DFT-HSE06 gives an O vacancy with added NH near the interface of amorphous HfO2 on amorphous In2O3 (0.6 Å into the amorphous In2O3 from interface 1) (remark: one site in one model; shallow levels aren't counted; the passivant doesn't stay bonded at the defect; the defect moves or rebonds away from this site; includes a wider rearrangement of the stack; a more oxidized form may be more stable) an equilibrium charge state for EF = E_VBM of a-In2O3 of 6 e.